DFT results

Compound; Symmetry; Case; Theory; Remark; Result
hexagonal Hf; P63/mmc; W solute atom at an Hf lattice site near the I2 SF on (0001); RPBE on r2SCAN geometries; "not checked against measurements; a lower structure may be missing"; segregation energy at the site closest to the fault plane (negative = bound) -0.211 eV
cubic Pt; Fm-3m; zirconium on the platinum sublattice at the γus configuration for (111) slip by 1/6[11-2]; r²SCAN; not checked against measurements; "segregation energy at the site closest to the fault plane (negative = bound) -0.136 eV; segregation energy at the lowest-energy site near the fault (negative = bound) -0.153 eV; Δγ per 1% of sites (dilute random solution estimate) -12.1 mJ/m²"
Co/Si-terminated CoSi2(110) with one outermost Co atom replaced by Ta; -; -; RPBE on rescaled rev-vdW-DF2 geometries; "the same calculation in rev-vdW-DF2 missed its lab check on pure metals; reference state: metastable, as the impurity lies lower away from the site"; impurity segregation energy, E(this site) − E(same site type 3.8 Å deep) -0.92 eV
δ-Ni2Si(100) slab in which one Si atom 3.1 Å below the Ni-terminated surface is replaced by Nb; -; b < a < c setting; RPBE on rescaled rev-vdW-DF2 geometries; "the same calculation in rev-vdW-DF2 missed its lab check on pure metals; reference state: metastable, as a structure with a displaced host atom lies lower"; impurity segregation energy, E(this site) − E(same site type 3.5 Å deep) -0.05 eV
hexagonal Os; P63/mmc; Ru solute atom at an Os lattice site near the I2 SF on (0001); RPBE on r2SCAN geometries; not checked against measurements; segregation energy at the site closest to the fault plane (negative = bound) -0.039 eV
ZrN; Fm-3m; Cl on N's site at the coherent twin boundary through the cations on (111); RPBE on r2SCAN geometries; "not checked against measurements; the reference site may not be converged"; segregation energy at the site closest to the fault plane (negative = bound) -0.089 eV
cubic BAs; F-43m; Ti replacing B at the coherent twin interface with (111) twin plane, ortho-twin, in the +1 charge state; r2SCAN (VASP); "not checked against measurements; uncertain by about 0.005 eV from the potential step across the fault"; "dopant segregation energy at the site closest to the fault plane, taken from the side of the polar fault with the lower dopant energy, negative values meaning segregation is favored 0.139 eV; dopant segregation energy at the most favorable site near the fault, taken from the side of the polar fault with the lower dopant energy, negative values meaning segregation is favored -0.282 eV"
Nb substituting for one Al atom at a depth of 2.9 Å in Al-terminated NiAl(100); -; -; BEEF-vdW on rescaled rev-vdW-DF2 geometries; the same calculation in rev-vdW-DF2 missed its lab check on pure metals; impurity segregation energy, E(this site) − E(same site type 5.7 Å deep) -0.22 eV